compound & symmetry & system & theory & (PF/τ)_max (300 K) [×10¹⁰ W/(m K² s)] & (PF/τ)_max (600 K) [×10¹⁰ W/(m K² s)] & (PF/τ)_max (900 K) [×10¹⁰ W/(m K² s)] \\
\hline
YScIn2O6 & R3 & holes & HSE06 with spin–orbit coupling & 35 & 39 & 39 \\
trigonal Ge2As2Se5 & P-3m1, No. 164 & positive charge carriers (holes) & HSE06 with spin–orbit coupling & 19 & 50 & 73 \\